DFT results

## amorphous In-Ga-Zn oxide (In:Ga:Zn = 1:2:1), O atom (bonded to 1 In, 1 Ga and 1 Zn; 3.92 Å from the defect) at an O vacancy (charge 0; the missing O was bonded to 1 In and 2 Ga; nearest metals Ga at 1.6 Å, Ga at 1.6 Å, In at 2.9 Å, Ga at 3.1 Å and Zn at 3.1 Å)
HSE06 on r2SCAN geometries results
remark: such values missed their lab check; a learned potential made the glass
electric quadrupole coupling constant C_Q of the O-17 nucleus: -5.12 MHz

## a-Ga-Zn-O (cation ratio Ga:Zn = 1:1), O atom (bonded to 3 Ga; 2.12 Å from the defect) at an O vacancy (charge +2; the missing O was bonded to 2 Ga and 1 Zn; nearest metals Ga at 2.0 Å, Ga at 2.1 Å, Zn at 2.5 Å, Ga at 3.3 Å and Ga at 3.4 Å)
r²SCAN results
remark: such values missed their lab check; a learned potential made the glass
electric quadrupole coupling constant C_Q of the O-17 nucleus: 5.85 MHz
EFG asymmetry parameter η: 0.28

## amorphous InGaZnO_x (In/Ga/Zn molar ratio 3/1/2), O atom (bonded to 2 In, 1 Ga and 1 Zn; 3.78 Å from the defect) at interstitial H (charge -1; as H on metal; nearest metals Zn at 1.7 Å, In at 1.9 Å, In at 2.2 Å, In at 2.8 Å and In at 3.2 Å)
HSE06 on r2SCAN geometries results
remark: such values missed their lab check; a learned potential made the glass; usually not the lowest form at this charge
electric quadrupole coupling constant C_Q of the O-17 nucleus: 1.51 MHz

## a-In-Ga-O (cation ratio In:Ga = 1:1), O atom (bonded to 2 In and 1 Ga at 1.84 to 2.13 Å), pristine structure from quench run 5
HSE06 on r2SCAN geometries results
remark: such values missed their lab check; a learned potential made the glass
electric quadrupole coupling constant C_Q of the O-17 nucleus: 5.73 MHz

## a-Ga-Zn-O (cation ratio Ga:Zn = 2:1), O atom (bonded to 3 Ga at 1.87 to 1.92 Å), pristine structure from quench run 6
r²SCAN results
remark: such values missed their lab check; a learned potential made the glass
electric quadrupole coupling constant C_Q of the O-17 nucleus: 6.67 MHz
EFG asymmetry parameter η: 0.09

## a-In-Zn-O (cation ratio In:Zn = 2:1), O atom (bonded to 3 In and 1 Zn; 2.59 Å from the defect) at interstitial H (charge +1; as a hydroxyl; nearest metals Zn at 2.4 Å, In at 2.8 Å, In at 2.8 Å, In at 2.9 Å and In at 3.2 Å)
LAK on r2SCAN geometries results
remark: such values missed their lab check; a learned potential made the glass
electric quadrupole coupling constant C_Q of the O-17 nucleus: 3.37 MHz

## amorphous Ga2O3, O atom (bonded to 4 Ga; 2.78 Å from the defect) at an O vacancy holding one H (charge -1; as H on metal; the missing O was bonded to 3 Ga; nearest metals Ga at 1.4 Å, Ga at 1.5 Å, Ga at 2.6 Å, Ga at 2.8 Å and Ga at 3.4 Å)
r²SCAN results
remark: such values missed their lab check; a learned potential made the glass; the structure isn't a minimum in HSE06; metals trap two of the electrons
electric quadrupole coupling constant C_Q of the O-17 nucleus: -2.03 MHz
EFG asymmetry parameter η: 0.67

## a-In-Ga-O (cation ratio In:Ga = 1:5), O atom (neighbours Ga at 1.90 Å (which has 4 O), Ga at 1.90 Å (3 O), Ga at 1.97 Å (5 O); 2.42 Å from the defect) at an O vacancy holding one H (charge -1; as H on metal; the missing O was bonded to 3 Ga; nearest metals Ga at 1.7 Å, Ga at 1.8 Å, Ga at 2.2 Å, In at 3.2 Å and Ga at 3.4 Å)
r²SCAN results
remark: such values missed their lab check; a learned potential made the glass; metals trap two of the electrons, and in HSE06 such forms are almost never as stable as charge +1
electric quadrupole coupling constant C_Q of the O-17 nucleus: 6.31 MHz
EFG asymmetry parameter η: 0.67

## amorphous InGaZnO_x (In/Ga/Zn molar ratio 2/1/2), O atom (bonded to 2 In and 1 Ga; 2.63 Å from the defect) at interstitial H (charge +1; as a hydroxyl; nearest metals Zn at 2.5 Å, Ga at 2.5 Å, Zn at 2.5 Å, In at 2.7 Å and In at 2.7 Å)
HSE06 on r2SCAN geometries results
remark: such values missed their lab check; a learned potential made the glass; includes a lasting rearrangement of the glass
electric quadrupole coupling constant C_Q of the O-17 nucleus: 4.17 MHz

## amorphous InGaZnO_x (In/Ga/Zn molar ratio 2/1/3), O atom (bonded to 2 In and 2 Zn; 3.43 Å from the defect) at an O vacancy (charge 0; the missing O was bonded to 3 In and 1 Zn; nearest metals Zn at 1.9 Å, In at 1.9 Å, In at 2.1 Å, In at 2.3 Å and Ga at 3.3 Å)
HSE06 on r2SCAN geometries results
remark: such values missed their lab check; a learned potential made the glass
electric quadrupole coupling constant C_Q of the O-17 nucleus: 3.79 MHz

## a-Ga-Zn-O (cation ratio Ga:Zn = 1:2), O atom (bonded to 1 Ga and 3 Zn at 1.87 to 2.18 Å) (the higher in coupling of 2 such), pristine structure from quench run 4
r²SCAN results
remark: such values missed their lab check; a learned potential made the glass
electric quadrupole coupling constant C_Q of the O-17 nucleus: 2.26 MHz
EFG asymmetry parameter η: 0.24

## amorphous InGaZnO_x (In/Ga/Zn molar ratio 10/1/1), O atom (bonded to 3 In; to 4 In without the defect; 2.97 Å from the defect) at interstitial H (charge +1; as a hydroxyl; nearest metals In at 2.6 Å, In at 2.6 Å, Zn at 2.7 Å, In at 2.8 Å and In at 3.3 Å)
r²SCAN results
remark: such values missed their lab check; a learned potential made the glass
electric quadrupole coupling constant C_Q of the O-17 nucleus: 4.88 MHz
EFG asymmetry parameter η: 0.17